Task: estimate the PBE0-D3(BJ)//ωB97X-D3(BJ) result for the gas-phase ion-pair formation e⁻ + Ta(O)H(OiPr)2 → Ta(O)H(OiPr)⁻ + OiPr⁺ (rearranged) + e⁻ (remark: not checked against measurements).
Answer: 0 K thermochemical threshold energy 9.99 eV

Q: What does r²SCAN+rVV10//rev-vdW-DF2 give for the reaction of adsorbed BH3 with adsorbed Cl to give adsorbed BH2 and adsorbed HCl on Mo(110) pre-covered with 8.9 Cl atoms per nm² (simulation cell of 1.12 nm² in the surface plane) (remark: the same calculation in rev-vdW-DF2 missed its lab check on clean surfaces' barriers; the layer rearranges into a higher form than its reference, and a lower one may exist)?
A: The energy barrier measured from the isolated adsorbed reactants is 1.42 eV and the Ea,rev (from separately adsorbed products) is 0.78 eV.

Q: What does ωB97M-V/SMD//B3LYP-D4 give for the intermediate in the aqueous cleavage of the In-N bond of [In(OH)3-NH2]⁻ (a cluster model of InN in an alkali) by H3PO4 (3 further explicit waters, etchant at 1 mol/L, a path on which the metal first binds the new group; at this point: with the bond whole and a new group other than water on the metal)?
A: The Wiberg bond order between the central In and the leaving N is 0.34, the IAO atomic charge at the In centre is 1.54 e and the IAO charge q(N) of the leaving atom is -0.81 e.

Q: What does rev-vdW-DF2 give for Ta_3 on unpassivated Si(100) p(2×2) (buckled-dimer reconstruction) (most favorable adsorption geometry found, cluster unreacted with the surface) (remark: the same calculation in r2SCAN+rVV10 missed its lab check; an atom lies within the surface; rests on an intact structure that is metastable against reacting with the surface; the flat form isn't level)?
A: The formation energy per atom with respect to bulk metal is 1.41 eV and the Eb = (E_slab + n E_atom − E_cluster/slab)/n is 6.85 eV.

Task: estimate the PBE0-D3(BJ) result for the gas-phase reaction MoF6 + NH3 → MoF5(NH2) + HF (remark: not checked against measurements).
Answer: enthalpy change of the reaction at 298 K 25.1 kJ mol⁻¹ and entropy change of the reaction at 298 K and 1 bar 10 J/(mol K)

Task: estimate the r²SCAN result for polar orthorhombic (Pca21) ZrO2 with Sm on 6.25% of the cation sites and compensating vacancies on 1.56% of the O sites (stress-free, one Zr30Sm2O63 SQS, most favourable unconstrained ferroelectric reversal path identified in a cell of 32 f.u.) (remark: not checked against measurements).
Answer: ΔEsw (switching barrier) 27.7 meV per formula unit

Q: What does HSE06 on r²SCAN geometries give for an In atom (neighbours O at 2.05, 2.08, 2.11, 2.19 and 2.27 Å; nearest metal Ga at 2.92 Å; 3.87 Å from the defect) at an O vacancy (charge +1; the missing O was bonded to 3 Ga; nearest metals Ga at 1.8 Å, Ga at 2.0 Å, Ga at 2.2 Å, Ga at 3.1 Å and Zn at 3.1 Å) in amorphous multicomponent oxide with In, Ga and Zn cations in a mole ratio of 1:4:1 (remark: not checked against measurements; a learned potential made the glass; it may ionize in a larger cell; this method's Ga and In couplings were 30 to 70% too small in two measured radicals; the isotropic part lacks core polarization; this form is never the stable one in HSE06)?
A: The A_iso(¹¹⁵In) is 182 MHz, the A_min(¹¹⁵In) (hyperfine principal value of smallest magnitude) is 179 MHz, the principal ¹¹⁵In hyperfine coupling constant of intermediate magnitude is 180 MHz and the ¹¹⁵In HFCC (largest-magnitude principal component) is 187 MHz.

Task: estimate the HSE06+rVV10 on r²SCAN+rVV10 geometries result for one Bi atom on free-standing monolayer 1H-WSe2 with a vacancy of one W and three of its Se neighbours (cut from the upper face) (remark: the same calculation in r2SCAN+rVV10 missed its lab check).
Answer: adsorption energy at the most stable site, relative to the isolated atom (positive = bound) 2.94 eV, transition-state energy for penetration relative to the free atom -1.46 eV, most favorable site energy, adatom on the perfect sheet as reference -2.60 eV and energy relative to an adatom on the pristine sheet at the transition state for passing through -1.12 eV

Q: What does r²SCAN-D4/SMD//B3LYP-D4 give for the reaction in water in which HO2⁻ oxidizes the Si–Ge bond of Si(OSiH3)(GeH3)2-GeH3 (a molecular model of SiGe underneath its native oxide) (microsolvated by 3 additional H2O, c(etchant) = 1 mol/L, oxidation in multiple steps) (remark: this method missed its lab check; the change with temperature is unreliable; rough, as its top isn't a saddle; ωB97M-V's barriers for Ge and SiGe are far above those from measured etch rates)?
A: The log₁₀(k_TST/s⁻¹) per bond (80 °C, [etchant] = 1 M) is 7.6.

Task: estimate the GGA-PBEsol result for interstitial H in α-Ga2O3 (R-3c) (charge +1).
Answer: shortest H–O interatomic distance 1.02 Å, radial force constant of the shortest H–O pair 29.7 eV/Å², distance between H and its 2nd closest neighboring O atom 1.69 Å, bond-stretching force constant between hydrogen and its 2nd closest oxygen atom -2.2 eV/Å², shortest H–Ga interatomic distance 2.08 Å and radial force constant of the shortest H–Ga pair 3.3 eV/Å²

Task: estimate the GGA-PBEsol result for the band of the bend of OH bonded to two Hf (the 2nd highest in wavenumber of 5 such; one mode per cell) at the reacting site before the step O-H* + O-HfCl3* → (O)2HfCl2* + HCl (earlier: HfCl4 binds at O-H and loses Cl as HCl) on hydroxylated monoclinic HfO2(-111) with terminal and bridging OH densities of 2.3 and 2.3 nm⁻² respectively (lateral cell size 1.3 nm²) (remark: not checked against measurements).
Answer: per-cell infrared absorption intensity for light polarized normal to the surface 12 km/mol

Q: What does r²SCAN give for an O atom (bonded to 1 Ga and 2 Zn; 3.08 Å from the defect) at an O vacancy (charge 0; the missing O was bonded to 1 In, 1 Ga and 2 Zn; nearest metals Ga at 1.5 Å, Zn at 1.5 Å, In at 2.2 Å, Zn at 2.5 Å and Zn at 3.6 Å) in amorphous InGaZnO4 cooled from the melt at 3 K/ps (remark: not checked against measurements; a learned potential made the glass; with the core hole its sign may differ)?
A: The initial-state O 1s core-level binding energy shift relative to the O average in the defect-free film is -0.07 eV and the O 1s BE shift (initial state only, same atom, defective minus pristine) is -0.21 eV.